First-principles data

r2SCAN predicts that Tl8Cd3Zn9Te16 in #3 (temperature: 300) has a r2SCAN BTE lattice thermal conductivity along c at 300 K of 0.43 W m⁻¹ K⁻¹.